r2SCAN+rVV10 gives Na2TiNiH6 (P4/mmm, tetragonal) (remark: the magnetic order is undecided) a total magnetic moment per atom of 0.1 Bohr magnetons per atom.

DFT (r2SCAN) gives antifluorite potassium selenide (Fm-3m, cubic) a total magnetic moment per atom of 0.0 Bohr magnetons per atom.

DFT (r2SCAN) predicts that Ba2LaNi (P-3m1, trigonal) has a total magnetic moment per atom of 0.0 Bohr magnetons per atom.

r2SCAN+rVV10 predicts that tetragonal palladium(II) fluoride has a total magnetic moment per atom of 0.0 Bohr magnetons per atom.